DFT results

RPBE gives the (100) surface of CaGdTl₂ (#123) (remark: on the GdTl side of (100), next to Ca, Gd and Tl) a RPBE energy of N₂ fragments coadsorbed on neighboring sites of -1.91 eV. RPBE predicts that the (101) surface of Mn₂Fe₇Si₃ (#11) (remark: on (101), next to Fe, Mn and Si) has a RPBE energy of N₂ fragments coadsorbed on neighboring sites of -0.75 eV.